Ac₂MnS₆Sc (P2₁/c) by r2SCAN -> volume 23 Å³ per atom
Ag₅LaMg₄ (P4/mmm) by r2SCAN -> states at the Fermi level 0.45 per eV per atom
NbVNi14 (P4/mmm) by r2SCAN -> mean Bader charge (Nb) 1.27 e, mean Bader charge (V) 1.18 e, mean Bader charge (Ni) -0.17 e
Al₅Ni₄V (P4/mmm) by r2SCAN -> volume 12 Å³ per atom
CaFS₂Sn (P4/nmm) by r2SCAN+rVV10 -> interband ε2 (0.5 eV) 0.00, interband ε2 (0.75 eV) 0.00, interband ε2 (1 eV) 0.01, interband ε2 (1.25 eV) 0.15, interband ε2 (1.5 eV) 0.30, interband ε2 (2 eV) 1.6
Ag₆InSb (Pmm2) by r2SCAN -> volume 19 Å³ per atom
Cu₃F₁₀K₄ (I4/mmm) by r2SCAN+U -> mean Bader charge (K) 0.89 e, mean Bader charge (Cu) 1.45 e, mean Bader charge (F) -0.79 e
Br₆Cu₂K₂Pb (C2/m) by r2SCAN+rVV10 -> mean Bader charge (K) 0.87 e, mean Bader charge (Pb) 1.18 e, mean Bader charge (Cu) 0.50 e, mean Bader charge (Br) -0.65 e
Ir₄O₁₉Sr₇ (P1̄) by r2SCAN -> mean Bader basin volume (Sr) 15.8 Å³, mean Bader basin volume (Ir) 10.5 Å³, mean Bader basin volume (O) 12.6 Å³
MgMnPt2 (I4/mmm) by r2SCAN -> calculated band gap with spin-orbit coupling 0.00 eV
AlCuFeO₄ (P2₁) by r2SCAN+U -> shear modulus 53.7 GPa, Young's modulus 148 GPa, Poisson ratio 0.38, density 5.03 g/cm³, hydrostatic bulk modulus 196 GPa, universal anisotropy index 6.5
LaNiZn (P-62m) by r2SCAN -> electrons per atom (filled shells, Zn 3d) 10, band centre from the Fermi level (filled shells, Zn 3d) -7.20 eV
CuRh₄Zr₅ (P4/mmm) by r2SCAN -> mean Bader basin volume (Zr) 13.9 Å³, mean Bader basin volume (Rh) 21.9 Å³, mean Bader basin volume (Cu) 18.6 Å³
Ru₄Sb₁₂Y (Im3̄) by r2SCAN -> energy of formation -0.3 eV per atom
Ca₂NiRhZn (Imm2) by r2SCAN -> states at the Fermi level 0.42 per eV per atom
AgIrScY (F4̄3m) by r2SCAN -> states at the Fermi level 0.56 per eV per atom